monoclinic Ga2O3, In-Mg pair (InGa–MgGa), charge 0, spin 1/2, on the Ga site with 6 O at a mean 2.00 Å and the Ga site with 6 O at a mean 2.00 Å, about C1 symmetry, nucleus: O with 2 Ga at 1.91 to 2.09 Å and 1 Mg at 2.13 Å, with the most spin
functional: HSE06 hybrid DFT
¹⁷O hyperfine coupling (Axx + Ayy + Azz)/3: -52.4 MHz
anisotropic ¹⁷O hyperfine coupling constant b (A∥ = a + 2b): -129 MHz
¹⁷O CQ: -14.0 MHz
quadrupole asymmetry parameter: 0.42
spin density integrated over the atom's Voronoi cell: 0.873 electrons
integrated s spin density inside the atomic PAW sphere: 0.013 electrons

ferroelectric orthorhombic HfO2, Ti-vacancy pair (TiHf–VO), charge -2, spin 1, on the O site with 4 Hf at a mean 2.18 Å, about C1 symmetry, nucleus: O with 3 Hf at 2.03 to 2.13 Å, 3.18 Å from the atom with the most spin
functional: r2SCAN on HSE06 geometries
remark: the electron may be partly the host's own; in a test radical the isotropic part was over 25% off the all-electron value
¹⁷O hyperfine coupling (Axx + Ayy + Azz)/3: -4.64 MHz
anisotropic ¹⁷O hyperfine coupling constant b (A∥ = a + 2b): -1.14 MHz

HfZrO4 in Pc, No. 7, W-H pair (W(Hf)–H(i)), polar orthorhombic phase, Hf and Zr in alternate (001) planes, charge 0, spin 1/2, about C1 symmetry, nucleus: O with 1 W at 2.12 Å, 2 Zr at 2.16 to 2.30 Å and 1 Hf at 2.26 Å, 2.12 Å from the atom with the most spin
functional: HSE06 hybrid DFT
¹⁷O hyperfine coupling (Axx + Ayy + Azz)/3: 1.54 MHz
anisotropic ¹⁷O hyperfine coupling constant b (A∥ = a + 2b): -4.32 MHz
spin density integrated over the atom's Voronoi cell: 0.036 electrons
p contribution to the site's PAW-sphere spin magnetisation: 0.008 electrons

sapphire (Al2O3), Ga-La pair (GaAl–LaAl), charge +2, spin 1, about C1 symmetry, nucleus: O with 4 Al at 1.85 to 2.00 Å, 2.51 Å from the atom with the most spin
functional: HSE06 hybrid DFT
¹⁷O hyperfine coupling (Axx + Ayy + Azz)/3: -3.91 MHz
anisotropic ¹⁷O hyperfine coupling constant b (A∥ = a + 2b): -4.76 MHz
¹⁷O CQ: 1.83 MHz
quadrupole asymmetry parameter: 0.70
spin density integrated over the atom's Voronoi cell: 0.052 electrons
integrated s spin density inside the atomic PAW sphere: 0.001 electrons

rutile GeO2 in P42/mnm, No. 136, substitutional Fe impurity at the Ge site (FeGe), charge -1, spin 5/2, about D2h symmetry, nucleus: O with 2 Ge at 1.84 to 1.85 Å and 1 Fe at 1.96 Å, 1.96 Å from the atom with the most spin, mean of 4 alike
functional: HSE06 hybrid DFT
¹⁷O hyperfine coupling (Axx + Ayy + Azz)/3: -13.3 MHz
anisotropic ¹⁷O hyperfine coupling constant b (A∥ = a + 2b): -2.54 MHz
spin density integrated over the atom's Voronoi cell: 0.108 electrons
integrated s spin density inside the atomic PAW sphere: 0.008 electrons
p contribution to the site's PAW-sphere spin magnetisation: 0.083 electrons

wurtzite ZnO in P63mc, Pd on Zn's site, charge +2, spin 1, about C3v symmetry, nucleus: O with 1 Pd at 2.01 Å and 3 Zn at 2.05 Å, 2.01 Å from the atom with the most spin
functional: DD-PBE0 on HSE06 geometries
¹⁷O hyperfine coupling (Axx + Ayy + Azz)/3: -2.30 MHz
anisotropic ¹⁷O hyperfine coupling constant b (A∥ = a + 2b): 2.41 MHz
¹⁷O CQ: -5.76 MHz
spin density integrated over the atom's Voronoi cell: 0.002 electrons

cubic Y2O3 in Ia-3, No. 206, Al-H pair (Al(Y)–H(i)), charge 0, spin 1/2, on the Y site with 6 O at a mean 2.28 Å, about C1 symmetry, nucleus: O with 4 Y at 2.27 to 2.28 Å and 1 H at 2.59 Å, 2.59 Å from the atom with the most spin
functional: HSE06 hybrid DFT
remark: this charge is never the stable one
¹⁷O hyperfine coupling (Axx + Ayy + Azz)/3: -12.4 MHz
anisotropic ¹⁷O hyperfine coupling constant b (A∥ = a + 2b): -6.45 MHz
¹⁷O CQ: -0.90 MHz
quadrupole asymmetry parameter: 0.73
spin density integrated over the atom's Voronoi cell: 0.036 electrons
integrated s spin density inside the atomic PAW sphere: 0.002 electrons

monoclinic ZrO2, substitutional Tc impurity at the Zr site (TcZr), charge -3, spin 1, about C1 symmetry, nucleus: O with 1 Tc at 2.07 Å and 3 Zr at 2.09 to 2.25 Å, 2.07 Å from the atom with the most spin
functional: PBEsol on HSE06 geometries
remark: this charge is never the stable one; the ground state is unsure
¹⁷O hyperfine coupling (Axx + Ayy + Azz)/3: -3.36 MHz
anisotropic ¹⁷O hyperfine coupling constant b (A∥ = a + 2b): 2.79 MHz
¹⁷O CQ: -1.96 MHz
spin density integrated over the atom's Voronoi cell: 0.076 electrons

MgO, Ti-H pair (Ti(Mg)–H(i)), charge 0, spin 1/2, about Cs symmetry, nucleus: O with 5 Mg at 2.11 to 2.12 Å and 1 Ti at 2.18 Å, 2.18 Å from the atom with the most spin
functional: DD-PBE0 on HSE06 geometries
¹⁷O hyperfine coupling (Axx + Ayy + Azz)/3: 1.48 MHz
anisotropic ¹⁷O hyperfine coupling constant b (A∥ = a + 2b): -2.36 MHz
¹⁷O CQ: -0.65 MHz
spin density integrated over the atom's Voronoi cell: 0.019 electrons

alpha-quartz SiO2 in P3221, No. 154, Ga-P pair (GaSi–PSi), charge +1, spin 1/2, about C1 symmetry, nucleus: O with 2 Si at 1.60 to 1.64 Å, 2.51 Å from the atom with the most spin
functional: HSE06 hybrid DFT
remark: HSE06, which gave the structure, may spread the hole too far
¹⁷O hyperfine coupling (Axx + Ayy + Azz)/3: -15.4 MHz
anisotropic ¹⁷O hyperfine coupling constant b (A∥ = a + 2b): -14.5 MHz
¹⁷O CQ: -4.84 MHz
quadrupole asymmetry parameter: 0.37
spin density integrated over the atom's Voronoi cell: 0.079 electrons
integrated s spin density inside the atomic PAW sphere: 0.003 electrons

c-In2O3, substitutional Co impurity at the In site (CoIn), charge -1, spin 3/2, on the In site with 6 O at a mean 2.19 Å, about C2 symmetry, nucleus: O with 3 In at 2.11 to 2.16 Å and 1 Co at 2.24 Å, 2.24 Å from the atom with the most spin, mean of 2 alike
functional: r2SCAN on HSE06 geometries
remark: in a test radical the isotropic part was over 25% off the all-electron value
¹⁷O hyperfine coupling (Axx + Ayy + Azz)/3: -9.33 MHz
anisotropic ¹⁷O hyperfine coupling constant b (A∥ = a + 2b): -2.77 MHz

rutile SnO2 in P42/mnm, W on Sn's site, charge +1, spin 1/2, about D2h symmetry, nucleus: O with 3 Sn at 2.05 to 2.06 Å, 4.98 Å from the atom with the most spin, mean of 4 alike
functional: DD-PBE0 on HSE06 geometries
remark: sensitive to the k-mesh; rough, as it's sensitive to the k-mesh
¹⁷O hyperfine coupling (Axx + Ayy + Azz)/3: -0.79 MHz
anisotropic ¹⁷O hyperfine coupling constant b (A∥ = a + 2b): -0.56 MHz

rutile TiO2 in P42/mnm, Tc on Ti's site, charge 0, spin 3/2, about D2h symmetry, nucleus: O with 2 Ti at 1.94 to 1.96 Å and 1 Tc at 1.99 Å, 1.99 Å from the atom with the most spin, mean of 4 alike
functional: PBEsol on HSE06 geometries
¹⁷O hyperfine coupling (Axx + Ayy + Azz)/3: 0.70 MHz
anisotropic ¹⁷O hyperfine coupling constant b (A∥ = a + 2b): 2.45 MHz
spin density integrated over the atom's Voronoi cell: 0.099 electrons

tetragonal SrTiO3, substitutional Mo impurity at the Ti site (MoTi), charge +1, spin 1/2, about C1 symmetry, nucleus: O with 1 Mo at 1.96 Å, 1 Ti at 1.99 Å and 2 Sr at 2.70 to 2.72 Å, 1.96 Å from the atom with the most spin
functional: DD-PBE0 on HSE06 geometries
remark: some of the distortion may be the host's own
¹⁷O hyperfine coupling (Axx + Ayy + Azz)/3: 0.01 MHz
anisotropic ¹⁷O hyperfine coupling constant b (A∥ = a + 2b): -8.12 MHz
¹⁷O CQ: -1.82 MHz
spin density integrated over the atom's Voronoi cell: 0.057 electrons